Within r2SCAN, the (100) surface of VMoN (space group P4/nmm, #129) (t_film = 5.8 Å) is found to have an average nearest-neighbor distance of 1.956 Å, a film thickness measured between the outermost atomic centers of 4.243 Å and a shortest interatomic distance of 1.846 Å.
Within r2SCAN, the (010) surface of Tl2Se3 (space group C2/c) (6.3 Å film) is found to have an average nearest-neighbor distance of 2.689 Å, a film thickness measured between the outermost atomic centers of 4.126 Å and a shortest interatomic distance of 2.380 Å.
Within PBEsol, the (110) surface of CdHg2Te3 (space group F222) (4.5 Å film) is found to have an average nearest-neighbor distance of 2.825 Å, a film thickness measured between the outermost atomic centers of 4.762 Å and a shortest interatomic distance of 2.728 Å.
Within r2SCAN, the (10-10) surface of Sc4Pd2AgIn (space group R-3m, #166) (t_film = 4.1 Å) is found to have an average nearest-neighbor distance of 2.729 Å, a film thickness measured between the outermost atomic centers of 3.289 Å and a shortest interatomic distance of 2.493 Å.
Within PBEsol, the (110) surface of VMn2As (space group Fm-3m) (16.0 Å film) (remark: doubtful) is found to have an average nearest-neighbor distance of 2.416 Å, a film thickness measured between the outermost atomic centers of 14.39 Å and a shortest interatomic distance of 2.364 Å.
Within r2SCAN, the (100) surface of AgCuHgSiS4 (space group I-4, #82) (t_film = 11.0 Å) is found to have an average nearest-neighbor distance of 2.248 Å, a film thickness measured between the outermost atomic centers of 10.81 Å and a shortest interatomic distance of 2.079 Å.
A (010)-oriented slab of Hf2ZnSi (ca. 9 Å thick, in the ordered crystal's own setting, outermost Zn sites occupied by Ga) was studied in PBEsol, where its average nearest-neighbor distance equals 2.562 Å, its vertical distance between the top and bottom atoms equals 7.868 Å and its distance from a substituent to the closest unsubstituted atom of the slab equals 2.507 Å.
Within r2SCAN, the (001) surface of SrIr4In6 (space group I-42m) (5.0 Å film) is found to have an average nearest-neighbor distance of 2.796 Å, a film thickness measured between the outermost atomic centers of 4.172 Å and a shortest interatomic distance of 2.643 Å.
Within r2SCAN, the (0001) surface of Y2Pt6P (space group R-3m, #166) (t_film = 22.7 Å) is found to have an average nearest-neighbor distance of 2.484 Å, a film thickness measured between the outermost atomic centers of 20.38 Å and a shortest interatomic distance of 2.340 Å.
Within PBEsol, the (0001) surface of Ga3Bi (space group P6_3/mmc, #194) (t_film = 11.5 Å) is found to have an average nearest-neighbor distance of 2.924 Å, a film thickness measured between the outermost atomic centers of 9.220 Å and a shortest interatomic distance of 2.788 Å.
The (100) surface of PdTl2Br2Cl4 (space group I4/mmm, #139) (t_film = 10.4 Å) was studied in r2SCAN, where its average nearest-neighbor distance equals 2.585 Å, its film thickness measured between the outermost atomic centers equals 10.25 Å and its shortest interatomic distance equals 2.316 Å.
The (110) surface of CsIF (space group I4/mmm, #139) (t_film = 12.3 Å) was studied in HSE06, where its average nearest-neighbor distance equals 2.721 Å, its film thickness measured between the outermost atomic centers equals 9.867 Å and its shortest interatomic distance equals 2.614 Å.
The (010) surface of GaAlNSb (space group Cc) (3.7 Å film) was studied in HSE06, where its average nearest-neighbor distance equals 2.023 Å, its film thickness measured between the outermost atomic centers equals 3.361 Å and its shortest interatomic distance equals 1.807 Å.
The (110) surface of Cu2HgGeS2Se2 (space group Fmm2, #42) (t_film = 14.0 Å) was studied in r2SCAN, where its average nearest-neighbor distance equals 2.332 Å, its film thickness measured between the outermost atomic centers equals 13.70 Å and its shortest interatomic distance equals 2.207 Å.
The (10-10) surface of WCo5 (space group P-62m, #189) (t_film = 11.3 Å) was studied in PBEsol, where its average nearest-neighbor distance equals 2.424 Å, its film thickness measured between the outermost atomic centers equals 9.991 Å and its shortest interatomic distance equals 2.371 Å.
A (100)-oriented slab of Mg3Pt7 (approximately 14 Å thick, {110} in cubic notation, with cadmium replacing the outermost magnesium) was studied in PBEsol, where its average nearest-neighbor distance equals 2.696 Å, its vertical distance between the top and bottom atoms equals 12.85 Å and its distance from a substituent to the closest unsubstituted atom of the slab equals 2.789 Å.
The (100) surface of Fr2MoOCl5 (space group I4mm, #107) (t_film = 10.9 Å) was studied in HSE06, where its average nearest-neighbor distance equals 2.519 Å, its film thickness measured between the outermost atomic centers equals 10.70 Å and its shortest interatomic distance equals 1.659 Å.
The (110) surface of TiRu3P2 (space group Pmc21) (9.8 Å film) was studied in r2SCAN, where its average nearest-neighbor distance equals 2.320 Å, its film thickness measured between the outermost atomic centers equals 8.352 Å and its shortest interatomic distance equals 2.200 Å.
Within r2SCAN, the (010) surface of Sn6SSe5 (space group C2/m, #12) (t_film = 12.6 Å) is found to have an average nearest-neighbor distance of 2.737 Å, a film thickness measured between the outermost atomic centers of 11.19 Å and a shortest interatomic distance of 2.639 Å.
The (11-20) surface of Cu3Sn (space group P6_3/mmc, #194) (t_film = 13.7 Å) was studied in r2SCAN, where its average nearest-neighbor distance equals 2.537 Å, its film thickness measured between the outermost atomic centers equals 12.85 Å and its shortest interatomic distance equals 2.427 Å.
Within r2SCAN, the (11-20) surface of AlB3As4 (space group R3m) (7.0 Å film) is found to have an average nearest-neighbor distance of 2.082 Å, a film thickness measured between the outermost atomic centers of 6.592 Å and a shortest interatomic distance of 1.996 Å.
The (110) surface of MgGa2 (space group I4/mmm) (4.3 Å film) was studied in r2SCAN, where its average nearest-neighbor distance equals 2.820 Å, its film thickness measured between the outermost atomic centers equals 2.269 Å and its shortest interatomic distance equals 2.714 Å.
The (100) surface of LaRh2P2 (space group I4/mmm, #139) (t_film = 8.3 Å) was studied in r2SCAN, where its average nearest-neighbor distance equals 2.503 Å, its film thickness measured between the outermost atomic centers equals 6.682 Å and its shortest interatomic distance equals 2.280 Å.
The (11-20) surface of HfZr2NbN4 (space group R-3m, #166) (t_film = 6.4 Å) was studied in r2SCAN, where its average nearest-neighbor distance equals 2.148 Å, its film thickness measured between the outermost atomic centers equals 4.844 Å and its shortest interatomic distance equals 2.102 Å.
The (100) surface of BeCd2SeTe2 (space group I-4m2) (8.5 Å film) was studied in HSE06, where its average nearest-neighbor distance equals 2.520 Å, its film thickness measured between the outermost atomic centers equals 6.904 Å and its shortest interatomic distance equals 2.382 Å.
The (001) surface of Au6Ag5Cu (space group Immm, #71) (t_film = 18.2 Å) was studied in r2SCAN, where its average nearest-neighbor distance equals 2.819 Å, its film thickness measured between the outermost atomic centers equals 16.44 Å and its shortest interatomic distance equals 2.753 Å.
The (010) surface of Li3OsO4 (space group C2/m, #12) (t_film = 7.2 Å) was studied in r2SCAN (remark: not the ground state), where its average nearest-neighbor distance equals 1.899 Å, its film thickness measured between the outermost atomic centers equals 8.162 Å and its shortest interatomic distance equals 1.727 Å.
The (010) surface of InGa2BAs4 (space group Cm) (5.9 Å film) was studied in HSE06, where its average nearest-neighbor distance equals 2.277 Å, its film thickness measured between the outermost atomic centers equals 4.588 Å and its shortest interatomic distance equals 2.043 Å.
The (110) surface of Y2CoZn (space group P4/mmm, #123) (t_film = 7.2 Å) was studied in PBEsol, where its average nearest-neighbor distance equals 2.814 Å, its film thickness measured between the outermost atomic centers equals 4.786 Å and its shortest interatomic distance equals 2.615 Å.
Within PBEsol, the (010) surface of HgGa2Se2 (space group C2/m) (9.3 Å film) is found to have an average nearest-neighbor distance of 2.537 Å, a film thickness measured between the outermost atomic centers of 7.843 Å and a shortest interatomic distance of 2.297 Å.
The (11-20) surface of LaZnSi (space group P6_3/mmc, #194) (t_film = 6.3 Å) was studied in r2SCAN, where its average nearest-neighbor distance equals 2.653 Å, its film thickness measured between the outermost atomic centers equals 4.279 Å and its shortest interatomic distance equals 2.376 Å.
The (010) surface of AgZnInTe3 (space group Cm) (4.5 Å film) was studied in HSE06, where its average nearest-neighbor distance equals 2.643 Å, its film thickness measured between the outermost atomic centers equals 2.907 Å and its shortest interatomic distance equals 2.581 Å.